Computed values

r²SCAN gives Nb3ON3 (#217) a magnetic moment of 0.0 μB per atom.

r²SCAN predicts that GaAlB2O6 (#148) has a magnetic moment of 0.0 μB per atom.

r²SCAN+rVV10 gives RuSiSe (#31) a magnetic moment of 0.0 μB per atom.

r²SCAN+U predicts that CuPd4O5 (P42/m) (remark: the magnetic order is undecided) has a magnetic moment of 0.1 μB per atom.

r²SCAN+U gives marokite-type Mn2MgO4 a magnetic moment of 0.0 μB per atom. In the lab, Mn2MgO4 (phase not stated) shows a saturation moment per atom of 0.029 μB (4.2 K, approximate).

r²SCAN predicts that Be2CuAg3Si2Se8 (#81) has a magnetic moment of 0.0 μB per atom.

r²SCAN gives Bi2Y5O6F9 (#39) a magnetic moment of 0.0 μB per atom.

r²SCAN gives Sn4NaAs3 (#166) a magnetic moment of 0.0 μB per atom.